Crystal, Symmetry, System, Method, Remark, Surface energy γ [J/m^2]
RbK5As2, P3m1, "(11-20) surface, 8.7 Å film", PBEsol, -, 0.25
ordered In0.4Al0.6Sb(100) surface, No. 119, 4.5 Å thick film, r2SCAN, -, 0.47
La6In2Al(10-10) surface, No. 189, 7.3 Å thick film, PBEsol, -, 0.95
MgYPd4Sn2, R-3m, "(10-10) surface, 5.3 Å film", HSE06, doubtful: it includes the strain energy of another functional's geometry, 1.12
Co3Pd, I4/mmm, "(100) surface, 7.2 Å film", HSE06, doubtful: it includes the strain energy of another functional's geometry, 1.45
CaAuCuGe2(100) surface, No. 119, 10.6 Å thick film, r2SCAN+SOC, doubtful: it includes the strain energy of another functional's geometry, 1.01
Ta3Al2C(001) surface, No. 213, 3.5 Å thick film, LDA, doubtful: it includes the strain energy of another functional's geometry, 3.31
Au3Ag(100) surface, No. 139, 4.1 Å thick film, PET-MAD-S 1.6 (machine-learned potential), -, 1.04
Ga2AlB2As5(010) surface, No. 8, 7.4 Å thick film, LDA, doubtful: it includes the strain energy of another functional's geometry, 0.87
NiTe, I4/m, "(100) surface, 4.5 Å film", PET-OMat-S (machine-learned potential), -, 0.38
Ir4Ni(0001) surface, No. 166, 10.7 Å thick film, r2SCAN, -, 2.65
Sn3Ge4C(11-20) surface, No. 156, 4.0 Å thick film, HISS, doubtful: it includes the strain energy of another functional's geometry, 0.66